formula  system  functional  remark  result
methylated a-SiO2 (SiOCH model) with 2.8 Si-CH3 and 1.4 OH per nm²  reaction O-[C3H9Si]* + RuCpEt(CO)2 → O-Ru(C5H5)(CO)2* + [C3H9Si]Et (RuCpEt(CO)2 = dicarbonyl(cyclopentadienyl)(ethyl)ruthenium) at a full inhibitor layer of (dimethylamino)trimethylsilane (bound by SiMe3(NMe2) + H* → SiC3H9* + C2H7N; 0.7 per nm²), 1.45 nm² cell  rev-vdW-DF2//r2SCAN+rVV10  not checked against measurements; a spectator ligand has slipped on or left its metal; one patch of a glass that a learned potential made; the slab may have a lower form  reaction energy to the adsorbed products, relative to the separated reactants 1.76 eV; ΔEr for non-interacting reactants going to non-interacting products 2.42 eV
amorphous HfO2 with 6.7×10¹⁴ OH/cm²  bis(cyclopentadienyl)dimethylhafnium adsorbed on a full inhibitor layer of butanethiol (bound by BuSH + OH* → C4H9S* + H2O; 3.3 per nm²), less one molecule per cell,, 1.19 nm² cell  transition-state theory on rev-vdW-DF2//r2SCAN+rVV10  not checked against measurements; one patch of a glass that a learned potential made; with estimated vibrations  Arrhenius activation energy of molecular desorption at 250 °C 0.63 eV; log10 of the first-order rate constant for molecular desorption in s⁻¹ at 150 °C 10.3; log10 of the first-order rate constant for molecular desorption in s⁻¹ at 250 °C 11.7; log10 of the first-order rate constant for molecular desorption in s⁻¹ at 350 °C 12.7
the reaction C2H2* → 2 CH* on Rh(111) precovered with 15.9 Zn per nm²  1.01 nm² cell  RPBE//rev-vdW-DF2  not checked against measurements  reaction energy at infinite separation of the adsorbed species 2.06 eV
OH adsorbed on Co/Si-terminated CoSi2(110)  -  RPBE//rev-vdW-DF2  the same calculation in rev-vdW-DF2 missed its lab check  ΔEf [H2O(g)/H2(g) reference] -0.60 eV